[PBE0-D3(BJ)//ωB97X-D3(BJ)] polar dissociation of an isolated ZrCl2I molecule to ZrCl2⁺ and I⁻ by electron impact (remark: not checked against measurements): thermochemical threshold E_th(0 K) = 8.03 eV
[optB88-vdW//rev-vdW-DF2] cleavage of hydrogen from surface-bound CCHCHCHCHC, with CCHCHCCHC and H both staying adsorbed, on C54-TiSi2(111) terminated by silicon (remark: not checked against measurements; the surface itself rearranges): reaction energy for separately adsorbed reactants and products = 0.03 eV
[HSEsol] monoclinic Ga2O3, point defect Ca_Ga, lowest-energy configuration for each charge state (remark: the supercell may bias an open shell's anisotropy; not checked against measurements): biaxial strain coefficient of the formation energy, (001) plane, tensile strain positive, charge state q = 0 = -198 meV/%, strain derivative of the defect formation energy under uniaxial tension along [100], charge state 0 = -35 meV/%
[r2SCAN ΔSCF on r2SCAN+rVV10 geometries] pristine iridium (111) substrate, Co atom (bonded to 7 C, and to 2 Ir of the surface) of intact adsorbed CoCp(CO)2, surface coverage 0.98 nm⁻² (remark: its lab check passed, but had no case like this; partly dissociated, with a bond stretched by over 18%; its calibration, in a metal, may not carry over; at best metastable, as a reacted form is lower; less sure for a transition metal in a compound): E_B(Co 2p3/2) (E_F = 0, calibrated to one experimental line) = 778.85 eV
[rev-vdW-DF2 on r2SCAN+rVV10 geometries] single Sb atom on freestanding monolayer h-BN with one N vacancy (remark: not checked against measurements): top-to-bottom penetration barrier (E_b) from the as-landed adsorbed state = 6.40 eV, ΔE‡ for upward passage through the sheet, relative to the landing site on the lower face = 6.40 eV
[harmonic transition-state theory on optB88-vdW//rev-vdW-DF2] the reaction Al(C2H5)3* + RhCl3* → Al(C2H5)3Cl* + RhCl2* on Al/Rh-terminated RhAl(110) (remark: the same calculation in rev-vdW-DF2 missed its lab check on barriers; only an estimate, as no saddle converged): log10(k_f/s⁻¹) at 200 °C, per site at unit coverages = 4.5, log10(k_f/s⁻¹) at 300 °C, per site at unit coverages = 5.7, log10(k_f/s⁻¹) at 400 °C, per site at unit coverages = 6.4, common logarithm of the rate constant of the back reaction in s⁻¹ per site, at 300 °C and unit coverages = 1.7
[LAK on r2SCAN geometries] a-InGaZnO (In:Ga:Zn = 1:1:2), Zn atom (bonded to 4 O at 1.96 to 2.04 Å), non-defective cell, melt-quench realization 1 (remark: such values missed their lab check; a learned potential made the glass): ⁶⁷Zn NQCC (C_Q) = 9.7 MHz
[PBE0-D3(BJ)//ωB97X-D3(BJ)] the gas-phase dissociative ionization e⁻ + OsO2Cl → OsO2⁺ + Cl + 2 e⁻ (remark: not checked against measurements): thermochemical threshold E_th(0 K) = 14.09 eV
[r2SCAN on r2SCAN+rVV10 geometries] bare CoSi2(111), ending in a Si-Co-Si trilayer, reacted CF2 (split into CF (on Co and Si) and F (on Si)), coverage 0.91 per nm² (remark: other products may be lower): post-adsorption work function φ = 5.50 eV
[ωB97M-V//ωB97X-D3(BJ)] the gas-phase dissociative ionization e⁻ + Ru(dmbd)(CO)3 → Ru(dmbd)(CO)2 + CO⁺ + 2 e⁻, dmbd: 2,3-dimethylbutadiene (remark: not checked against measurements): thermochemical threshold E_th(0 K) = 15.87 eV
[HSE06-D3(BJ)//r2SCAN+rVV10] amorphous Al2O3 surface with an F coverage of 7.2 nm⁻², ligand transfer F* + AlCl(CH3)2 → CH3* + AlFCl(CH3), which hands CH3 to a top Al atom (originally bonded to 2 O and 2 F), simulation cell with a 1.11 nm² cross-section parallel to the surface (remark: not checked against measurements; one patch of a glass that a learned potential made; the surface is metastable, as it has a lower form): initial-state adsorption energy E_ads (negative values indicate binding) = -2.03 eV, net reaction energy including product desorption, relative to the separated reactants = -0.13 eV, reaction energy from the separated reactants to the adsorbed products, before desorption = -1.48 eV, product desorption energy = 1.35 eV
[LDA] rutile-type TiO2, (110) film strained 25% of the way to the lattice of RhO2, space group Cmmm, the ideal rutile cell's axes a ≤ b (remark: not checked against measurements; undoped rutile TiO2 comes out much too soft): ionic polarisation (point-charge model, formal valences) = 0.0 μC/cm2